Computed values

r2SCAN predicts that monoclinic AgCaSr [P21/c] has a modulus of elasticity in shear of 10 GPa and a Young modulus of 26 GPa.
r2SCAN0 gives rhombohedral AlB6O18ScSr6 [R-3] an optical permittivity ε_opt of 2.88, a min ω_opt(Γ) of 107 cm-1 and a highest phonon frequency at Γ with the non-analytical term correction of 1405 cm-1.
r2SCAN, with independent particles gives CaAuBi [F-43m] a film extinction coefficient at 193 nm of 2.24, a n_film(193 nm) of 1.21 and a thickness needed to block 193 nm light to OD 3 of 50 nm.
r2SCAN predicts that Sr2Cu2HfSe5 [C2/m] has an EPC constant λ at a p-type doping level of 0.1 holes/atom (r2SCAN) of 0.27, a r2SCAN logarithmically averaged phonon energy ħω_log at a doping of 0.1 holes per atom of 9.2 meV, a r2SCAN superconducting transition temperature from anisotropic theory with 0.1 holes per atom of 0.0 K and a r2SCAN superconducting transition temperature at a doping of 0.1 holes per atom of 0.0 K.
the Bethe-Salpeter equation (on r2SCAN's bands) predicts that trigonal GaO3Si [P-31m] has a Bethe-Salpeter binding energy Eb of the first singlet exciton of 0.430 eV, a singlet–triplet exchange splitting of the lowest exciton of 656.1 meV, an oscillator strength of the first bright exciton along its strongest polarization direction of 10.25 per nm³, a total oscillator strength of the lowest bright exciton of 3.42 per nm³, an offset above S1 of the lowest singlet exciton that is not optically dark of 0.000 meV and a first bright exciton energy above S1 of 0.000 meV.
Eliashberg theory (on r2SCAN's linear response, with PBEsol's spin-orbit correction) predicts that tetragonal C5Ti4W [I4/m] (spin-orbit: if heavy) has a superconducting critical temperature Tc (isotropic Migdal–Eliashberg, r2SCAN, with any spin–orbit coupling correction) of 3.0 K, a superconducting transition temperature from anisotropic Eliashberg theory in r2SCAN, including any correction for spin-orbit coupling of 3.1 K, an electron-phonon coupling parameter λel-ph of 0.54, an Allen–Dynes logarithmic average frequency of 31.4 meV, a γ (r2SCAN, with SOC correction if any) of 9.38 mJ/(mol K²) and an intrinsic London penetration depth from r²SCAN, with any correction for spin-orbit coupling of 51 nm.
r2SCAN+rVV10 predicts that rhombohedral KS2Sc [R-3m] has a K0 of 56 GPa.
r2SCAN gives monoclinic O4SnZr [P2/c] a ρ_calc of 6.21 g/cc, a ΔE vs. competing phases of 40 meV atom⁻¹ and a cohesion energy of 6.15 eV/atom.
r2SCAN+rVV10 predicts that HgSnSe [Cmme] has an a-axis plasma energy ħω_p of 3.97 eV, an unscreened plasma frequency along b of 3.08 eV, a ħω_p,c of 2.90 eV and a largest principal value of the plasma frequency tensor of 3.97 eV.
r2SCAN predicts that B2 AgSc has an electrical resistivity of a square nanowire 8 nm wide at room temperature (r2SCAN, with any SOC correction) of 27.2 μΩ·cm, an electron Drude lifetime τD at room temperature from r2SCAN, with spin–orbit correction if any of 8.3 fs, a phonon contribution to the resistivity at 77 K from Ziman's formula with the r2SCAN functional and any spin-orbit coupling (SOC) correction of 4.23 μΩ·cm, a Drude plasma frequency from r2SCAN, SOC-corrected where applicable of 5.37 eV, a temperature coefficient of the phonon-limited resistivity at room temperature of 0.346 % per K and a maximum-to-minimum directional resistivity ratio from r2SCAN with any spin-orbit coupling correction of 1.00.
r2SCAN+rVV10 with the gap of HSE06, with independent particles predicts that tetragonal Cd2GeS4 [I-4] has a largest principal refractive index at 1550 nm of 2.40.
r2SCANh predicts that monoclinic Bi4O12Ti3 (remark: without LO-TO splitting) has an ω_max(Γ) of 869 cm-1.
r2SCAN gives orthorhombic CaIn4Rh (001) [Pmma] an E_vac − EF of 3.47 eV.
Meep, on r2SCAN gives cubic Ag2GeLi [Fm-3m] a wire-grid polarizer extinction ratio at 248 nm of 21.4 dB and a 248 nm transmittance as a wire-grid polarizer of 46 %.
r2SCAN predicts that Mn2ZnN [Cmcm] has an atomic volume of 11.8 Å^3/atom.
Boltzmann equation in r2SCAN+U, with Mn's mass set to 12 predicts that rhombohedral CrMn2O6Sb [R3] (temperature: 300, mass of: Mn, mass: 12.0) (remark: without scattering by spins) has a directionally averaged κL at room temperature from the r2SCAN+U phonon BTE with one element's mass altered of 12.80 W/mK, a phonon thermal conductivity κph in the best heat-conducting direction at room temperature with the mass of one atomic species altered (Boltzmann transport, r2SCAN with a Hubbard U correction) of 14.68 W/mK, a smallest principal value of the lattice thermal conductivity tensor at room temperature from the Boltzmann transport equation with r²SCAN+U and a modified mass for one element of 9.05 W/mK, a ratio of highest to lowest directional lattice thermal conductivity at room temperature from the Boltzmann transport equation with r2SCAN+U and a modified atomic mass for one element of 1.62, a directionally averaged lattice thermal conductivity of the isotopically pure crystal at room temperature from the Boltzmann transport equation using r²SCAN+U, with an altered atomic mass for one element of 12.85 W/mK and an a-axis lattice thermal conductivity at room temperature (BTE, r2SCAN+U, atomic mass of one element modified) of 14.68 W/mK.